First-principles data

When a free-standing Hf0.5Zr0.5O2 slab (parent phase: tetragonal P42/nmc, orientation: (100), cation layers: 8) (alternating Hf/Zr planes, 2 F substituting for each of 3 O per 37 Å² per side, indexed to a 3.6 × 3.6 × 5.2 Å cell) is calculated with r2SCAN+rVV10 (remark: not checked against measurements; it may have no barrier to the lower form; only metastable), the deviation of the cation interplanar spacing d_2,3 from its bulk value (planes indexed from the higher-vacuum-level surface) is -3.7 %, the deviation of the cation interplanar spacing d_3,4 from its bulk value (planes indexed from the higher-vacuum-level surface) is 5.3 %, the deviation of the cation interplanar spacing d_4,5 from its bulk value (planes indexed from the higher-vacuum-level surface) is -2.8 %, the deviation of the cation interplanar spacing d_5,6 from its bulk value (planes indexed from the higher-vacuum-level surface) is 0.8 % and the deviation of the cation interplanar spacing d_6,7 from its bulk value (planes indexed from the higher-vacuum-level surface) is 8.8 %.